Computed values

TaN [P-62m] was studied in r2SCAN meta-GGA, where its formation energy equals -1.36 eV/atom. Experiment gives TaN (phase not stated) a formation enthalpy of -1.261 eV/atom (298 K).

Within PBE+D3(BJ), tantalum(IV) oxide (TaO2) [P6_3/mmc, No. 194] is found to have a density of states within about 0.2 eV of the Fermi level of 0.904 states/eV per atom.